First-principles data

Formula  Space group  Case  Functional  Remark  Energy of substitution [eV]
Ga3Al4PAs6  Cm  Si_{Ga} defect (next to 2 As and 2 P), 1 in every 6 substituted  MACE-MPA-0 (machine-learned potential)  -  0.86
Th2S2SeH2  -  Te substituting for Se in a sheet, 1 in 4  r2SCAN  -  1.06
Ga6NP3As2  Pm  Zn_{Ga} defect (site 5 of 6), 1 in every 12 substituted  r²SCAN+D3(BJ)  -  0.43
HfGe3Si2N8  C2/m  C_{N} defect (next to 1 Ge, 1 Hf and 2 Si), 1 in every 16 substituted  HSE06  doubtful: it includes the strain energy of another functional's geometry  3.46
SrSc2O4  Cmcm  Bi_{Sc} defect, 1 in every 12 substituted  MS-PBEl  doubtful: it includes the strain energy of another functional's geometry  6.71
Ba2TiRuO6  P4/mmm  N substituting for O (next to 2 Ru), 1 in 18  SevenNet-l3i5 (machine-learned potential)  -  2.90
L12 MnNi3  Pm-3m  Cr substituting for Ni, 1 in 24  PBEsol  doubtful  0.05
Ga2O3  R3m  Si_{Ga} defect (5-fold site), 1 in every 14 substituted  MACE-MPA-0 (machine-learned potential)  -  -2.03
Al4Zr2C5  R-3m  Na substituting for Zr, 1 in 6  SevenNet-0 (machine-learned potential)  -  5.13
In8P5As3  P3m1  Si_{P} defect (site 5 of 5), 1 in every 15 substituted  r2SCAN  -  1.86
Pd2Si  P31m  Ga_{Si} defect (site 2 of 2), 1 in every 9 substituted  rMS-RPBEl  doubtful: it includes the strain energy of another functional's geometry  0.08
Ga2SeTe2  Cm  Bi_{Te} defect, 1 in every 14 substituted  HSE06  -  1.68
hexagonal GaTe  P63/mmc  Cu substituting for Te, 1 in 16  PET-OMat-S+D3(BJ) (machine-learned potential)  -  2.76
BaMgAg  Pnma  In substituting for Mg, 1 in 8  HSE06  -  -0.61
MoCuAl4  P4/mmm  W_{Mo} defect, 1 in every 4 substituted  r2SCAN  -  0.54
Nb4VRu  P4/mmm  Pd_{Ru} defect, 1 in every 4 substituted  SOGGA  -  0.58
La9In3N2  P-3m1  S_{N} defect, 1 in every 4 substituted  LDA  doubtful: it includes the strain energy of another functional's geometry  0.16
tetradymite-type Bi2Te2Se  -  Sc_{Bi} defect, 1 in every 14 substituted  MACE-MPA-0 (machine-learned potential)  doubtful: it includes the strain energy of another functional's geometry  -2.51
BaSrAgSb  F-43m  Pb_{Sb} defect, 1 in every 8 substituted  r2SCAN  doubtful  1.16
SiTe2  -  Sn_{Si} defect in a sheet, 1 in every 8 substituted  BLYP  doubtful: it includes the strain energy of another functional's geometry  -0.10
delafossite AgInO2  -  Rh_{In} defect, 1 in every 7 substituted  PBEsol  -  2.00
ZnGeO3  Pnma  S substituting for O (4-fold site), 1 in 24  r2SCAN  -  3.97
wolframite-type GaTaO4  -  Rh_{Ta} defect, 1 in every 4 substituted  MACE-MPA-0 (machine-learned potential)  -  8.81
Mn2CoAl  F-43m  Au substituting for Co, 1 in 8  optB88-vdW  doubtful: it includes the strain energy of another functional's geometry  -0.73